Calculated properties

- Mn8WNb3 in P3m1: r2SCAN unit-cell parameter a 4.758 Å, cell length c 7.779 Å
- InAu2, (101)-oriented slab, thickness ~9 Å, Bi replacing the outermost In atoms: MS-PBEl density of states within about 0.2 eV of the Fermi energy 0.378 states/eV per atom
- CaBa4F10 in I4/m, V_F (q = 0) center (7-fold site), supercell size: 30 atoms: PBEsol net spin magnetisation per cell 1 μB, highest spin magnetic moment among all atomic sites 0.037 μB
- PtCo2Y5 in Fmmm: r2SCAN density of states within about 0.4 eV of the Fermi energy 0.861 states/eV per atom
- LuWO4 in P2/c, (010) surface, 5.5 Å film: HSE06 density of states within about 0.2 eV of the Fermi energy 0.347 states/eV per atom
- BiZnTi in I4/mmm: r2SCAN unit-cell parameter a 4.209 Å, cell length c 13.82 Å, ρ_calc 8.745 g/cc, avg. NN distance rNN 2.836 Å, minimum distance between any two atoms 2.776 Å
- hexagonal Pd2Ge, Ag_Pd center (11-fold site), 8.33% Ag doping: r²SCAN+rVV10 density of states within about 0.4 eV of the Fermi energy 0.186 states/eV per atom
- Au3Cu5Sn8 in P-3m1: r2SCAN density of states within about 0.4 eV of the Fermi energy 0.324 states/eV per atom